Calculations on IrPtSi2 (No. 26) with vdW-DF-cx yield an electronic density of states near the Fermi level (within about 0.2 eV) of 0.153 states/eV per atom. With optB88-vdW, we obtain for TiP2O6F2 (No. 164) ((0001) in-plane biaxial strain of +1.5%, no out-of-plane cell relaxation) a theoretical band gap of 2.29 eV. Calculations on indium niobate (InNbO4) (No. 109) with revPBE0 yield a theoretical band gap of 4.55 eV. With r2SCAN+rVV10, we obtain for MnNi4Ga3 (R-3m) an electronic density of states near the Fermi level (within about 0.2 eV) of 0.470 states/eV per atom, an electron spin polarization in an energy window around E_F of -25.60 % and a highest spin magnetic moment among all atomic sites of 3.778 Bohr magnetons.